HSE06+D3 run on In3GaAl2Te6 (Cm) finished: energy of mixing from Ga2AlTe3 and In2AlTe3 in the C2/m structure = 8.806 meV/atom